Simulation summary

compound & symmetry & system & method & remark & result \\
\hline
La$_2$PtSe & R$\bar{3}$m, no. 166 & Cl$_{\mathrm{Se}}$, 1 out of 7 & DFT-r2SCAN & - & density of states within about 0.4 eV of the Fermi level 0.700 states/eV per atom \\
MnAl & Pm-3m & Bi substituting for Mn, 1 in 16 & PET-OMat-S (machine-learned potential) & - & substitution energy 4.27 eV \\
wolframite indium tantalate & - & Ge$_{\mathrm{In}}$, 1 out of 4 & N12 & doubtful & net spin moment of the cell 0.354 μB; largest spin moment on one atom 0.097 μB \\
(010)-oriented AsGa$_3$InN$_3$ surface & Cm, no. 8 & 3.5 Å slab & r2SCAN+D4 & - & computed smallest direct gap 2.415 eV \\
K2LaReN4 & I-4 & - & DFT-PBEsol & - & hole mass (harmonic mean over directions) 2.520 m_e \\
(100)-oriented perovskite O$_3$RuY surface & - & 11.6 Å slab & vdW-DF-C09 & - & density of states within about 0.2 eV of the Fermi level 0.776 states/eV per atom; spin polarisation near the Fermi level -10.53 %; largest spin moment on one atom 0.195 μB \\
ordered In$_{0.5}$Ga$_{0.5}$S$_{0.5}$Te$_{0.5}$ & R3m, no. 160 & sheet, 3L & r2SCAN+D3(BJ)-ATM+SOC & - & cleavage energy 0.27 J/m² \\
Al$_5$Zn$_3$ & R$\bar{3}$m, no. 166 & - & BEEF-vdW & - & computed band gap 0.00 eV \\
(010)-oriented ordered SnS$_{0.5}$Te$_{0.5}$ surface & Pmc2$_1$, no. 26 & 4.6 Å slab & HISS & - & electron affinity 3.80 eV \\
Au$_4$Pd$_3$Y & C2/m, no. 12 & - & r2SCAN+SOC & - & density of states within about 0.4 eV of the Fermi level 0.458 states/eV per atom \\
(001)-oriented α-BaCu$_2$Se$_2$ surface & - & 21.3 Å slab & AM05 & doubtful: it includes the strain energy of another functional's geometry & surface energy 0.73 J/m² \\
ScNi2Si & P63/mmc & neutral Ni vacancy, 32-atom cell & AM05 & - & density of states within about 0.4 eV of the Fermi level 0.562 states/eV per atom \\
Zr6AuSn2 & P31m & neutral Sn-on-Zr antisite (4-fold site), 27-atom cell & DFT (LDA) & - & density of states within about 0.4 eV of the Fermi level 0.904 states/eV per atom \\
β-cobalt sulfate & - & N$_{\mathrm{O}}$ (3-fold site), 1 out of 32 & DFT-HSE06 & not the ground state; doubtful: it includes the strain energy of another functional's geometry & substitution energy 4.40 eV \\
MgAlGaS2Se2 & P1 & - & DFT-PBEsol & - & volume 23.3 Å³ per atom \\
MoNbW$_4$ & P3m1, no. 156 & - & DFT-HSE06 & - & density of states within about 0.2 eV of the Fermi level 0.290 states/eV per atom \\